Simulation summary

Compound	Symmetry	Case	Functional	Remark	net reaction energy per atom removed [eV]
bulk crystalline PdCl$_2$	Pnnm	etch reaction PdCl2(s) + THF(g) → PdCl2(THF)(g)	RPBE//r²SCAN+rVV10	only r2SCAN+rVV10 has a lab check's verdict	0.75
non-crystalline GaF$_3$	-	reaction Ga* + 3 F* + 2 PMe3(g) → Ga vacancy + GaF3(PMe3)2(g) at a top Ga atom (originally bonded to 5 F), 1.39 nm² cell	RPBE//r²SCAN+rVV10	not checked against measurements; one site of one small amorphous model	-0.05
(10-10) LaCl$_3$	-	reaction La* + 3 Cl* + 2 HI(g) → La vacancy + LaClI2(g) + 2 HCl(g) at a top La atom (originally bonded to 8 Cl), 1.96 nm² cell	RPBE//r²SCAN+rVV10	r2SCAN+rVV10 missed its lab check on which materials etch	2.31
bare hexagonal La2O3(0001)	-	reaction La* + 3 HCl(g) + CO(g) → La vacancy holding 3 H + LaCl3(CO)(g) at a top La atom (originally bonded to 6 O), 1.20 nm² cell	RPBE//r²SCAN+rVV10	not checked against measurements	-1.99
α-AlF$_3$(01-12), five-coordinated site	-	reaction Al* + 3 F* + DME(g) → Al vacancy + AlF3(DME)(g) (DME = 1,2-dimethoxyethane) at a top Al atom (originally bonded to 5 F), 1.92 nm² cell	ωB97M-V//r²SCAN+rVV10	not checked against measurements	3.75
bare (010) surface of β-Ga$_2$O$_3$	-	reaction Ga* + 3 iPrOH(g) → Ga vacancy holding 3 H + Ga(OiPr)3(g) at a top Ga atom (originally bonded to 3 O), 1.37 nm² cell	RPBE//r²SCAN+rVV10	r2SCAN+rVV10 missed its lab check on which materials etch; the surface is metastable, as it has a lower form	-1.87
non-crystalline ZrF$_4$	-	reaction Zr* + 4 F* + 2 HBr(g) → Zr vacancy + ZrF2Br2(g) + 2 HF(g) at a top Zr atom (originally bonded to 6 F), 1.39 nm² cell	r²SCAN+rVV10	this method missed its lab check on which materials etch; one site of one small amorphous model	3.33
bulk crystalline PbF$_2$	Fm-3m	etch reaction PbF2(s) + 2 H2(g) → PbH2(g) + 2 HF(g)	rev-vdW-DF2//r²SCAN+rVV10	only r2SCAN+rVV10 has a lab check's verdict	4.51
fluorinated m-HfO$_2$(-111) with 18.3 F/nm²	-	reaction Hf* + 4 F* + 4 Hacac(g) → Hf vacancy + Hf(acac)4(g) + 4 HF(g) at a top Hf atom (originally bonded to 6 F; already out on the surface, 6.3 Å from its lattice site), in a rebuilt form of the surface, 1.31 nm² cell	HSE06-D3(BJ)//r²SCAN+rVV10	r2SCAN+rVV10 missed its lab check on which materials etch; the surface has many rebuilt forms, and lower ones may exist; the surface is metastable, as it has a lower form	2.52
(100) HfF$_4$	-	reaction Hf* + 4 F* + 3 Htfac(g) → Hf vacancy + HfF(tfac)3(g) + 3 HF(g) (tfac = trifluoroacetylacetonate) at a top Hf atom (originally bonded to 6 F), 1.52 nm² cell	ωB97M-V//r²SCAN+rVV10	r2SCAN+rVV10 missed its lab check on which materials etch	2.95
bulk crystalline ScF$_3$	Pm-3m	etch reaction ScF3(s) + 2 Hacnac(g) → ScF(acnac)2(g) + 2 HF(g) (acnac = 4-iminopent-2-en-2-olate)	HSE06-D3(BJ)//r²SCAN+rVV10	only r2SCAN+rVV10 has a lab check's verdict	2.98
BaF2(111)	-	reaction Ba* + 2 F* + 2 Al(CH3)3(g) → Ba vacancy + Ba(CH3)2(g) + 2 AlF(CH3)2(g) at a top Ba atom (originally bonded to 7 F), 1.48 nm² cell	r²SCAN+rVV10	this method missed its lab check on which materials etch	7.47
(111) SrF$_2$	-	reaction Sr* + 2 F* + 2 SiBr4(g) → Sr vacancy + SrBr2(g) + 2 SiFBr3(g) at a top Sr atom (originally bonded to 7 F), 1.29 nm² cell	ωB97M-V//r²SCAN+rVV10	r2SCAN+rVV10 missed its lab check on which materials etch	4.92
fluorinated rutile SnO2(110), with 9.3 F per nm²	-	reaction Sn* + 4 F* + 2 CO(g) → Sn vacancy + SnF4(CO)2(g) at a top Sn atom (originally bonded to 5 O and 1 F), 1.29 nm² cell	rev-vdW-DF2//r²SCAN+rVV10	not checked against measurements; sensitive to the slab's thickness	4.25
bulk crystalline SnF$_4$	I4/mmm	etch reaction SnF4(s) + 2 C2H6(g) → SnF2(C2H5)2(g) + 2 HF(g)	RPBE//r²SCAN+rVV10	only r2SCAN+rVV10 has a lab check's verdict	1.39
FeF3(01-12) at its fivefold site	-	reaction Fe* + 3 F* + HCl(g) → Fe vacancy + FeF2Cl(g) + HF(g) at a top Fe atom (originally bonded to 5 F), 1.33 nm² cell	r²SCAN+rVV10	this method missed its lab check on which materials etch	4.60
(100) LiF	-	reaction Li* + F* + NH3(g) → Li vacancy + Li(NH2)(g) + HF(g) at a top Li atom (originally bonded to 5 F), 1.18 nm² cell	rev-vdW-DF2//r²SCAN+rVV10	r2SCAN+rVV10 missed its lab check on which materials etch	5.42
ZnF$_2$(110) slab with one more ZnF$_2$ unit	-	reaction Zn* + 2 F* + Si(CH3)3(OCH3)(g) → ZnF(OCH3)(g) + SiF(CH3)3(g) at the added Zn atom (originally bonded to 5 F), 1.65 nm² cell	ωB97M-V//r²SCAN+rVV10	r2SCAN+rVV10 missed its lab check on which materials etch	2.28
bulk crystalline MnCl$_2$	R-3m	etch reaction MnCl2(s) + 2 HBr(g) → MnBr2(g) + 2 HCl(g)	r²SCAN+rVV10	-	2.08